{"formula": "intermetallic Mg2ZrIn4", "sg": "#139", "xc": "DFT-r2SCAN", "CIELAB a* − b*": 0.9}
{"formula": "intermetallic Dy3Ni6Ga2", "sg": "#229", "xc": "r2SCAN+rVV10", "CIELAB a* − b*": -14.6}
{"formula": "hafnium germanide (Hf2Ge)", "sg": "#140", "xc": "DFT-r2SCAN", "CIELAB a* − b*": 0.2}
{"formula": "titanium bismuth telluride (Ti3BiTe)", "sg": "#129", "case": "wavelength: 633, thickness: 10", "xc": "DFT-r2SCAN", "CIELAB a* − b*": -2.4}
{"formula": "Y2Fe3Al", "sg": "R-3m", "xc": "DFT-r2SCAN", "CIELAB a* − b*": -2.4}